Calculated properties

r2SCAN+rVV10 gives a free-standing (001) film of 8 cation layers cut from polar orthorhombic (Pca21) HfO2 (polar axis c, with 1 × (F⁻ added on the positive face and O replaced by F on the negative face) per 26 Å² cell) (remark: not checked against measurements) an effective coordination number in cation layer 7, counted from the positively polarized surface of 6.7 and an effective coordination number in cation layer 8, counted from the positively polarized surface of 5.8.